DFT results

## formation of Ir(CO)₃ and SiCl₄ from IrCl(CO)₃ and SiCl₃ via gas-phase abstraction
ωB97X-D3(BJ) results
Hirshfeld partial charge on the Ir atom of the first product: -0.07 e
length of the new silicon–chlorine bond in the second reaction product: 2.02 Å
BO_Mayer(Si–Cl) of the new bond in product 2: 1.25
Hirshfeld charge of the silicon atom in the second product: 0.34 e